* amorphous In-Ga-Zn oxide (In:Ga:Zn = 1:3:6), In atom (bonded to 5 O at 2.08 to 2.19 Å), defect-free, quenched sample 2: r2SCAN with semicore states (remark: such values missed their lab check, which had only other elements; a learned potential made the glass) quadrupole coupling C_Q of ¹¹⁵In 182 MHz
* O/Ru(10-11) adlayer system with atomic O, 0.93 nm² surface supercell: rev-vdW-DF2 (remark: the surface itself rearranges; a forced packing, past saturation) work function (16.2 per nm²) 7.04 eV, mean Bader charge per adsorbate (16.2 per nm²) -0.71 e